Calculated properties

When the gas-phase insertion SiCl4 + SiHCl → SiHCl2SiCl3 is calculated with r2SCAN-D4//ωB97X-D3(BJ) (remark: the same calculation in ωB97M-V missed its lab check on activation energies), the enthalpy of the singlet transition state relative to the separated reactants at 298 K is -2.5 kJ mol⁻¹.

We ran r²SCAN on polar orthorhombic (Pca21) Hf0.5Zr0.5O2 ((101) film at +1% biaxial strain, one quasi-random Hf16Zr16O64 cell, uniform polarization reversal through the tetragonal structure) (remark: the same calculation in r2SCAN+rVV10 missed its lab check; real films switch at far lower fields) and found that its E$_{c}$ (intrinsic, max. path slope, forward) is 13.6 MV/cm and its E$_{c}$ (intrinsic, max. path slope, backward) is 13.5 MV/cm.

We ran PBEsol on r2SCAN geometries on Cu interstitial in a-Ta$_{36}$Si$_{14}$N$_{50}$ (initially placed in the largest voids and relaxed, averaged over sites) (remark: the same calculation in r2SCAN missed its lab check; a learned potential made the glass; other atoms move most in some hops; some hops end in hardly any well; the glass settled further at some sites; an estimate, as the glass settled further at some sites; single hops understate the barrier to diffusion) and found that its saddle-point solution energy of the lowest-barrier hop vs. bulk Cu is 1.50 eV.

When a Pt substitutional on Ti in antiferrodistortive O$_{3}$SrTi (net magnetization 0 μB (q = 0), 1 μB (q = -1)) is calculated with DD-r2SCAN + one-dimensional multiphonon theory with HSE06 coupling (remark: depends on the cell's size; may include a distortion of the host itself; other routes probably dominate; such values missed their lab check badly, and real capture can be far faster), the σ$_{p}$ (direct multiphonon, 300 K, q = -1) is 3e-23 cm².

We ran GGA-PBEsol on diffusion of interstitial Zn in AsGa (path: the lowest for long-range travel, charge 0) and found that its migration energy barrier is 1.13 eV.

When the reaction MoHCp(CO)3* → MoH(cyclo[CCHCHCHCH])(CO)3* + H* on Mo(110) precovered with 9.1 CO per nm² (lateral cell area: 1.75 nm²) is calculated with harmonic transition-state theory on r2SCAN+rVV10//rev-vdW-DF2 (remark: the same calculation in rev-vdW-DF2 missed its lab check on clean surfaces' barriers; the barrier may be too high, as the path starts above the reactants' lowest state; a lower path, on which other bonds change too, may exist; any barrier to entering the layer is left out; may be too fast, as any rise to the separated fragments isn't counted), the log10 of the reactive sticking probability at 300 °C, assuming no blocking by the layer is 0.0.

When a single Sn adatom on β-Si3N4(10-10) with 4.5 NH2 and 4.5 NH per nm² (unreacted adsorbed state) is calculated with GGA-PBEsol (remark: the same calculation in r2SCAN+rVV10 missed its lab check; may include a change of the surface itself; the program warned about an electronic state), the −E$_{ads}$, relative to the free atom (positive for stable adsorption) is 1.33 eV.

When the B-B pair (B$_{\mathrm{Mg}}$–B$_{\mathrm{Mg}}$) in MgO (charge -1, spin 1/2, about C2v symmetry, nucleus: O with 5 Mg at 1.91 to 2.06 Å, 2.54 Å from the atom with the most spin, mean of 2 alike) is calculated with HSE, the p-orbital spin population in the atom's PAW sphere is 0.056 electrons.

We ran RPBE//rev-vdW-DF2 on atomic H on the (0001) facet of Ru precovered with 1.9 N,N′-dimethylacetamidinate ligands per square nanometre (1.59 nm² cell, Me-amd: N,N'-dimethylacetamidinate) (remark: the same calculation in rev-vdW-DF2 missed its lab check on clean surfaces; the clean surface's cell may differ in width) and found that its coverage-induced change in adsorption energy from the clean surface (positive if weaker) is -0.13 eV.

When the reaction 2 Ni(Me-amd)2(g) + SiH3CH3(g) → Ni2Si(s) + 4 CH3NC(CH3)NCH2(g) + 7/2 H2(g) + CH3(g) (Me-amd: N,N'-dimethylacetamidinate) is calculated with rev-vdW-DF2 (remark: this method missed its lab check, putting depositions too far uphill), the electronic reaction energy ΔE$_{r}$ is 4.07 eV, the ΔG at 200 °C with each gas at 1 bar is -0.38 eV, the ΔG at 300 °C with each gas at 1 bar is -1.14 eV and the ΔG at 400 °C with each gas at 1 bar is -1.91 eV.

When the reaction Ni(dmap)2* → Ni(dmap)* + dmap* on Ni/Si-terminated NiSi(111) precovered with 2.6 Si per nm² (1.54 nm² cell, dmap: 1-dimethylamino-2-propoxide) is calculated with rev-vdW-DF2 (remark: this method missed its lab check on clean surfaces' barriers; the path may rise further; only an estimate, as no saddle converged), the intrinsic activation energy of the surface step, from the adsorbed reactant is 0.17 eV and the E$_{TS}$ − E(gas-phase reactant) is -1.67 eV.

We ran r²SCAN on crystalline InGaZnO$_{4}$ (R3m) at a substitutional B doping level of 1.4×10²¹/cm³ (Zn-site fraction 11.1%) (Ga and Zn each in their own layers, supercell of neutral dopants, lattice constants from undoped r2SCAN, m dopant site) (remark: not checked against measurements; the cell's shape limits the site symmetry; another form is close in energy, and other methods may prefer it) and found that its average B nearest-neighbor distance is 1.546 Å, its shortest B nearest-neighbor distance is 1.541 Å, its largest distance from B to a nearest neighbor is 1.558 Å, its B displacement from the substitutional site is 0.07 Å and its average distance from the original host atom to its nearest neighbors before substitution is 1.987 Å.